Computed values

Within a fit to the RPA's screening (on r2SCAN's bands), Mg2Cd3TeS4 (I-4m2) is found to have a reciprocal screening length of 1.19 Å⁻¹.